First-principles data

## Rb₂Li₂ZrSe₄ [No. 21]
GGA-PBEsol results
average electron effective mass: 1.06 m0

## C₈H₂₀Cl₄Se₂Sn [No. 14]
r2SCAN+D3(BJ)-ATM results
average electron effective mass: 1.73 m0

## AlB6N7 [R3]
TASK results
average electron effective mass: 0.85 m0

## C12H12N2Te2 [P-1], +2.4% uniaxial strain along [001]
r2SCAN+D3(BJ) results
average electron effective mass: 1.10 m0

## barium metaphosphate [No. 15]
r²SCAN results
average electron effective mass: 0.54 m0

## Si₂HCl₅ [No. 14], +1.2% strain applied along the [001] axis
r2SCAN+D3(BJ) results
remark: doubtful
average electron effective mass: 2.24 m0

## YScInN₃ [No. 44]
LDA (VWN) results
average electron effective mass: 0.38 m0

## ordered Hg₀.₂₅Cd₀.₇₅S₀.₇₅Te₀.₂₅ [No. 160]
mTASK results
average electron effective mass: 0.14 m0